Simulation summary

Crystal & Space group & Theory & Remark & Result \\
\hline
C$_{2}$H$_{9}$Cl$_{2}$NNiO$_{4}$ & #4 & r2SCAN+U+rVV10 shifted to the HSE06 gap & - & direct absorption onset at α = 1 μm⁻¹ 5.55 eV; calculated absorption threshold measured from the band-gap energy 0.36 eV; direct absorption onset at α = 10 μm⁻¹ 6.01 eV; absorption coefficient at 589 nm from direct transitions 0.00 per μm; ideal solar cell efficiency for a 0.5 μm thick absorber with direct absorption only 0.0 % \\
Ti$_{4}$SnBiN$_{2}$ & #187 & r²SCAN & - & density of states at the Fermi energy 0.60 per eV per atom \\
MoNi$_{2}$Ru & #119 & r²SCAN & metallic, and in good metals electrons carry most of the heat & Wiedemann–Franz electronic thermal conductivity at room temperature 32 W/(m·K); bulk-to-shear modulus ratio 2.53; longitudinal acoustic velocity 6.32 km/s; v$_{t}$ 3.21 km/s; Debye-averaged speed of sound 3.60 km/s; T$_{Debye}$ 462 K; minimum phonon thermal conductivity 1.3 W/(m·K) \\
Ca2Ni4GaP3 & P-4m2 & r²SCAN & - & unscreened plasma energy of the conduction electrons 4.61 eV; lowest unscreened intraband plasma energy over electric-field directions 4.25 eV; lowest plasmon energy 17.09 eV; −ε$_{1}$/ε$_{2}$ at 633 nm 0.34; solar absorptance α$_{s}$ (opaque) 42 %; luminous transmittance T$_{lum}$ for a 10 nm thin film 41 % \\
ordered Zn$_{2}$Ga$_{0.5}$Al$_{0.5}$ & #47 & r²SCAN & - & reflectivity for light of wavelength 450 nm 84 %; reflectivity for light of wavelength 550 nm 77 %; reflectivity for light of wavelength 633 nm 81 %; reflectivity for light of wavelength 650 nm 84 % \\
CrSnO$_{4}$ & #12 & r2SCAN+U & - & CBM effective mass 1.50 mₑ \\
MgGaAlS$_{4}$ & #74 & r²SCAN & - & modulus of rigidity (G) 46.9 GPa; E 119 GPa; lateral contraction ratio ν 0.27; ρ 3.15 g/cm^3; bulk modulus 87.8 GPa; A^U 0.69 \\
Tl$_{2}$OsCl$_{2}$F$_{4}$ & #12 & r²SCAN & - & Os-projected spin moment magnitude from a calculation with spin-orbit coupling 0.91 μB \\
C3H5KN2O5 & Pnnm & r2SCAN+rVV10 & - & avg. Bader charge (K) 0.89 e; avg. Bader charge (C) 1.78 e; avg. Bader charge (O) -1.27 e; avg. Bader charge (N) -1.33 e; avg. Bader charge (H) 0.56 e \\
K$_{4}$ScNp$_{3}$O$_{12}$ & #229 & r²SCAN & - & enthalpy of formation -3.0 eV atom⁻¹ \\
VTeS & #12 & r2SCAN+rVV10 & - & average volume of vanadium atoms by Bader partitioning 10.0 Å^3; average volume of tellurium atoms by Bader partitioning 31.4 Å^3; average volume of sulfur atoms by Bader partitioning 23.8 Å^3 \\
Mn$_{2}$CrAl & #123 & r²SCAN & - & mean imaginary part of the interband dielectric function from 800 to 2500 nm 22 \\
Zn$_{2}$NiPoO$_{6}$ & #15 & r2SCAN+U & - & nearest-neighbour Zn–O distance 1.94 Å; nearest-neighbour Po–O distance 2.03 Å; nearest-neighbour Ni–O distance 2.05 Å \\
Pb$_{3}$Po$_{2}$I$_{2}$ & #12 & r2SCAN+rVV10 & - & E(VB) − E(VB−1) 0.56 eV \\
Pd2Ag2Ga7 & C2/m & r²SCAN & - & unscreened plasma energy of the conduction electrons 5.35 eV; lowest unscreened intraband plasma energy over electric-field directions 4.70 eV; lowest plasmon energy 13.20 eV; −ε$_{1}$/ε$_{2}$ at 633 nm 0.49; solar absorptance α$_{s}$ (opaque) 28 %; luminous transmittance T$_{lum}$ for a 10 nm thin film 14 % \\
YPd7 & Fm-3m & r²SCAN & - & optical absorption per unit volume of a small spherical particle in water between 400 and 700 nm 21 μm²/μm³; optical absorption per unit volume of a small spherical particle in water between 700 and 1350 nm 4.6 μm²/μm³ \\